Computed values

| Crystal | Symmetry | Functional | Formation energy [eV/atom] |
|---|---|---|---|
| IrW | No. 123 | OFR2 | -0.3 |